First-principles data

[DFT-r2SCAN] KAlB14 in Imma: effective mass of electrons = 0.51 mₑ
[r2SCAN+rVV10] CsMgPS4 in P21/m: calculated smallest direct band-gap energy Eg,dir = 2.82 eV
[DFT-r2SCAN] TiAg3Au12 in P4/mmm: distance between nearest gold atoms = 2.87 Å, nearest-neighbour bond length d(Ti–Au) = 2.87 Å, nearest-neighbour bond length d(Ag–Au) = 2.91 Å
[DFT-r2SCAN] MnAgAu2 in Fm-3m: interband contribution to ε2 at 3 eV = 8.2, interband contribution to ε2 at 5 eV = 4.4
[r2SCAN+rVV10] Ga2Nb3S6 in R32: interband contribution to ε2 at 3 eV = 12, interband contribution to ε2 at 5 eV = 14
[DFT-r2SCAN] TiPdAgAl in F-43m: plasma energy ħω_p = 3.37 eV, root-mean-square Fermi velocity = 3.77 ×10⁵ m/s, ρλ = 16.8 ×10⁻¹⁶ Ω m²
[DFT-r2SCAN] SrNi3 in R-3m: ⟨q_Bader⟩(Sr) = 1.33 e, ⟨q_Bader⟩(Ni) = -0.44 e
[DFT-r2SCAN] orthorhombic sodium tantalate in Pnma: electron effective mass along b = 0.42 mₑ, electron effective mass along the a axis = 0.65 mₑ, electron effective mass along c = 0.68 mₑ